| Crystal | Space group | System | Method | Remark | Result |
|---|---|---|---|---|---|
| monoclinic tetrabromomethane | C2/c | at p = 4 GPa | rVV10 | - | direction-averaged hole mass m$_{h}$ (harmonic mean) 3.249 m_e |
| As$_{4}$Hf$_{2}$Pd$_{4}$Ti | Pm | - | OFR2 | doubtful: it includes the strain energy of another functional's geometry | formation energy per atom -0.8 eV/atom |
| CdPb$_{5}$SeTe$_{5}$ | P3m1 | (0001)-plane biaxial strain: -2.4% | DFT-HSE06 | - | effective mass of electrons 0.22 m_e |
| Co$_{2}$Cu$_{2}$HfZn$_{2}$Zr | P$\bar{4}$m2 | - | DFT-PBEsol | - | DOS within ~0.2 eV of E$_{F}$ 0.793 states/eV per atom; spin polarization P close to the Fermi level 0.07 %; max. atomic spin moment m$_{s}$ 0.279 μB |
| CdS$_{2}$Zn | P3m1 | (0001)-plane biaxial strain: +1% | PET-OMAD-S+D3(BJ) (machine-learned potential) | - | volume per atom 22 Å^3/atom |
| AuCoNi$_{8}$V$_{2}$ | P$\bar{4}$m2 | - | DFT-PBEsol | - | magnetic moment per atom 0.1 μB/atom |
| Co$_{8}$Cr$_{2}$GaIn$_{5}$ | I4/mmm | - | DFT-PBEsol | - | DOS within ~0.4 eV of E$_{F}$ 0.903 states/eV per atom; spin polarization P close to the Fermi level 21.61 %; max. atomic spin moment m$_{s}$ 1.416 μB |
| Cs$_{2}$S$_{2}$Se | Cmc2$_{1}$ | uniaxially strained by -2% along [001] | DFT-HSE06 | - | effective mass of electrons 0.62 m_e |